DFT results

Formula, System, Method, Remark, "O 1s binding energy shift in the initial-state approximation, relative to the O mean in the pristine film [eV]", Change in the atom's initial-state O 1s binding energy on introducing the defect [eV]
amorphous InGaZnO4 (cooled at 270 K/ps), "O atom (bonded to 2 In and 1 Ga; 3.62 Å from the defect) at an O vacancy holding one H (charge -1; as H on metal; the missing O was bonded to 2 In and 2 Ga; nearest metals Ga at 1.8 Å, Ga at 2.3 Å, In at 2.5 Å, Zn at 3.4 Å and In at 3.5 Å)", r2SCAN meta-GGA, "not checked against measurements; a learned potential made the glass; the structure isn't a minimum in HSE06; it may ionize in a larger cell; metals trap two of the electrons, and in HSE06 such forms are almost never as stable as charge +1; includes a lasting rearrangement of the glass; without the cell's charged background, about 0.2 eV higher per unit of positive charge; with the core hole its sign may differ", -0.12, -0.01
In-Zn-O in the amorphous phase (In:Zn at. ratio 2:1), "O atom (bonded to 3 In and 1 Zn; 2.68 Å from the defect) at an O vacancy holding one H (charge -1; as H on metal; the missing O was bonded to 3 In and 1 Zn; nearest metals In at 1.8 Å, In at 2.0 Å, Zn at 2.1 Å, In at 3.2 Å and In at 3.4 Å)", r2SCAN meta-GGA, "not checked against measurements; a learned potential made the glass; it may ionize in a larger cell; metals trap two of the electrons, and in HSE06 such forms are almost never as stable as charge +1; includes a lasting rearrangement of the glass; without the cell's charged background, about 0.2 eV higher per unit of positive charge; with the core hole its sign may differ", 0.12, -0.28